DFT results

Q: What does DFT-PBEsol give for trigonal Ca<sub>2</sub>SrSe<sub>3</sub> (P-3m1, #164)?
A: The ΔH<sub>f</sub> is -2.04 eV per atom.

Q: What does DFT-PBEsol give for Zr2Pt2GaAl (P-6m2)?
A: The ΔH<sub>f</sub> is -0.97 eV per atom.

Q: What does BEEF-vdW give for Hf2PtSe3STe2 (Cm)?
A: The ΔH<sub>f</sub> is -0.83 eV per atom.

Task: estimate the DFT-HSE06 result for LaPd4Zn (F-43m) (remark: doubtful: it includes the strain energy of another functional's geometry).
Answer: ΔH<sub>f</sub> -0.76 eV per atom

Task: estimate the DFT-r2SCAN result for cubic GaFe (Pm-3m, #221).
Answer: ΔH<sub>f</sub> 0.11 eV per atom

Task: estimate the DFT-r2SCAN result for cubic HfSr<sub>6</sub>O<sub>8</sub> (Fm-3m, #225).
Answer: ΔH<sub>f</sub> -3.18 eV per atom

Task: estimate the DFT-r2SCAN result for LaHfNO2 (I212121).
Answer: ΔH<sub>f</sub> -3.11 eV per atom

Task: estimate the DFT-r2SCAN result for rhombohedral Zn<sub>2</sub>Cd<sub>2</sub>S<sub>3</sub>Se (R3m, #160).
Answer: ΔH<sub>f</sub> -0.85 eV per atom

Q: What does DFT-r2SCAN give for CaTlN (P4/nmm)?
A: The ΔH<sub>f</sub> is -0.49 eV per atom.

Q: What does AM05 give for tetragonal GaMg<sub>2</sub>LiS<sub>4</sub> (I-42m, #121)?
A: The ΔH<sub>f</sub> is -1.15 eV per atom.

Q: What does WC give for tetragonal Si<sub>5</sub>C<sub>3</sub>Ge<sub>2</sub> (I-4m2, #119)?
A: The ΔH<sub>f</sub> is 0.19 eV per atom.

Task: estimate the PET-OMat-S (machine-learned potential) result for As5AlN3P3 (P3m1).
Answer: ΔH<sub>f</sub> 0.34 eV per atom

Q: What does MACE-MPA-0 (machine-learned potential) give for orthorhombic Zn<sub>5</sub>Mo (Cmmm, #65)?
A: The ΔH<sub>f</sub> is 0.04 eV per atom.

Task: estimate the optPBE-vdW result for tetragonal Cu<sub>2</sub>HfSc<sub>3</sub> (P4/mmm, #123).
Answer: ΔH<sub>f</sub> -0.19 eV per atom

Task: estimate the r²SCAN+D3(BJ) result for Ga4PAs2Sb (P-4m2).
Answer: ΔH<sub>f</sub> -0.36 eV per atom

Task: estimate the r²SCAN+rVV10 result for orthorhombic Na<sub>2</sub>Rb<sub>3</sub>I<sub>5</sub> (Immm, #71).
Answer: ΔH<sub>f</sub> -1.79 eV per atom

Task: estimate the DFT-PBEsol result for rhombohedral OsPbF<sub>6</sub> (R-3, #148).
Answer: ΔH<sub>f</sub> -1.88 eV per atom

Task: estimate the DFT-HSE06 result for tetragonal Cu<sub>4</sub>Rh<sub>2</sub>La (I4/mmm, #139).
Answer: ΔH<sub>f</sub> -0.21 eV per atom

Q: What does PET-OMat-S (machine-learned potential) give for monoclinic Fe<sub>10</sub>VMn (C2/m, #12)?
A: The ΔH<sub>f</sub> is -0.03 eV per atom.

Task: estimate the DFT (LDA) result for MgNb2B6 (P6/mmm).
Answer: ΔH<sub>f</sub> -0.64 eV per atom

Q: What does DFT-HSE06 give for hexagonal Rh<sub>2</sub>B<sub>3</sub> (P6<sub>3</sub>/mmc, #194)?
A: The ΔH<sub>f</sub> is -0.22 eV per atom.

Task: estimate the revTPSS result for PdAuSn (F-43m).
Answer: ΔH<sub>f</sub> -0.08 eV per atom

Q: What does DFT-HSE06 give for tetragonal Sn<sub>2</sub>ZrGeO<sub>8</sub> (I-4, #82)?
A: The ΔH<sub>f</sub> is -2.05 eV per atom.

Q: What does DFT-PBEsol give for orthorhombic SnNi<sub>4</sub>Lu (Cmmm, #65)?
A: The ΔH<sub>f</sub> is -0.39 eV per atom.